Calculated properties

Crystal  System  Functional  Remark  Result
adsorbate-free Cu(111)  surface Cu atom (bonded to 9 Cu, and to Mo of the adsorbate; 0.1 Å below the adsorbate-free surface's top heavy atom; Cu-Cu 2.45 to 2.58 Å, Cu-adsorbate Mo 3.07 Å) beside the adsorbed product of the step MoO2Cl2 → MoOCl2* + O*, 1.14 nm⁻² coverage  r²SCAN ΔSCF on r²SCAN+rVV10 geometries  its lab check passed, but had no case like this; not fully relaxed in its magnetic state; the product may have lower forms  Cu 2p3/2 core-level binding energy (CLBE, Fermi-level reference, aligned to one measured peak) 932.70 eV; ΔE<sub>B</sub>(Cu 2p3/2) relative to the substrate line -0.11 eV; initial-state Cu 2p3/2 chemical shift referenced to the substrate signal -0.28 eV; relaxation contribution to the Cu 2p3/2 chemical shift with respect to the substrate peak 0.17 eV
bare (111) face of Cu<sub>2</sub>O  surface Cu atom (bonded to O, and to O of the adsorbate; 0.6 Å below the adsorbate-free surface's top heavy atom) beside intact adsorbed acetic acid, 0.81 nm⁻² coverage  HSE06 ΔSCF on r²SCAN+rVV10 geometries  its lab check passed, but had no case like this; another termination may be more stable; the surface is metastable, as it has a lower form; includes a rearrangement of the slab; its calibration, in a metal, may not carry over; less sure for a transition metal in a compound  BE(Cu 2p3/2) relative to E<sub>vac</sub> of the surface prior to adsorption (single-line experimental calibration) 937.75 eV